Simulation summary

Task: estimate the HSE result for a configurationally random alloy of Y0.25Sc0.75VO4 [#88].
Answer: calculated Eg 4.1 eV

Q: What does HSE give for orthorhombic YAuGeTe3 [#63]?
A: The calculated monolayer band gap is 0.31 eV.